compound; symmetry; case; method; remark; result
Sn2SSe; R-3m, No. 166; on the lattice of Ge2SSe; optB88-vdW; doubtful: the k-points may have missed a band edge, or a crossing of bands; calculated minimum vertical band gap 0.252 eV
WNb2CN2; C2, No. 5; -; GGA-PBEsol; doubtful; unscreened plasma energy averaged over polarisation directions 1.858 eV